DFT-PBEsol run on BaCd2O3 [P-3m1] finished: electron effective mass = 0.23 m_e
DFT (LDA) run on rhombohedral Zn5CdTe6 [R3m, rhombohedral] finished: electron effective mass = 0.07 m_e
r2SCAN+D3(BJ)-ATM run on Na2SnF6 [P-31m] finished: electron effective mass = 0.66 m_e
DFT-r2SCAN run on monoclinic LiNaH4O2BrI [Pm, monoclinic] finished: electron effective mass = 0.37 m_e
DFT (LDA) run on orthorhombic PdRb2ClF2Br [Amm2, orthorhombic] (remark: doubtful) finished: electron effective mass = 0.59 m_e
DFT-PBEsol run on monoclinic ScAgSO5 [C2/c, monoclinic] finished: electron effective mass = 0.60 m_e
DFT-r2SCAN run on rhombohedral Ba2AsI [R-3m, rhombohedral] finished: electron effective mass = 0.45 m_e
DFT-PBEsol run on tetragonal SnAgBaNaS4 [I-4, tetragonal] finished: electron effective mass = 0.29 m_e